DFT results

We ran r2SCAN+rVV10 with HSE06 band edges on H in an interstitial position in tetragonal AgIn2PSe2 [I-4m2, No. 119] and found that its (+1/0) defect level above the top of the valence band is 0.85 eV and its (+1/0) defect level below the bottom of the conduction band is 0.01 eV.
We ran r2SCAN with HSE06 band edges on As on Al's site in Al8SbAs7 [F-43m] (site 16e at 0.13 0.13 0.13, in the growth that favours it most) and found that its defect formation energy with E_F halfway between the VBM and CBM is 2.40 eV.
We ran HSE06 on a learned potential's paths on Sc migration by the interstitial mechanism in BiScS3 [R3c] (charge: 3, path: the easiest) and found that its activation energy for migration is 1.77 eV.
When Y at the Hf position in orthorhombic hafnium oxide (HfO2) [Pca2_1, No. 29] is calculated with r2SCAN with HSE06 band edges, the (0/-1) defect level above the top of the valence band is 0.81 eV and the (0/-1) defect level below the bottom of the conduction band is 5.28 eV.
When interstitial H in MgAl2SiN4 [I-42m] is calculated with r2SCAN with HSE06 band edges, the (+1/-1) defect level above the top of the valence band is 3.25 eV and the (+1/-1) defect level below the bottom of the conduction band is 1.24 eV.
We ran HSE06 on interstitial Cu diffusion in rutile germanium dioxide [P4_2/mnm, No. 136] (q = +2, unpaired electrons: 1) and found that its barrier to migration in the [0 0 1] direction is 0.38 eV.
When the (100) facet of cubic trinickel silicide (Ni3Si) [Pm-3m, No. 221] (top layer 2 Ni, then NiSi) is calculated with r²SCAN, the WF is 4.93 eV.
When a neutral O vacancy in K2NiF4-type calcium orthogermanate [I4/mmm, No. 139] (4c site (0, 0.5, 0), under O-rich conditions) is calculated with r²SCAN, the formation energy before relaxation is 5.37 eV and the change in net magnetisation is 0.0 Bohr magnetons.